InGaZnO4 in a low-density amorphous state at 5.53 g/cm³, Zn atom (neighbours O at 1.93, 1.96, 1.97 and 2.09 Å; nearest metal In at 3.00 Å; 2.29 Å from the defect) at interstitial H (charge +1; as a hydroxyl; nearest metals Zn at 2.3 Å, Ga at 2.4 Å, Zn at 2.8 Å, Zn at 2.9 Å and Zn at 3.1 Å) by r²SCAN (remark: not checked against measurements; a learned potential made the glass; without the cell's charged background, about 0.2 eV higher per unit of positive charge; with the core hole its sign may differ) => initial-state Zn 1s core-level binding energy shift relative to the Zn average in the defect-free film 0.32 eV, Zn 1s binding energy shift without final-state effects, relative to the same atom in the absence of the defect 0.53 eV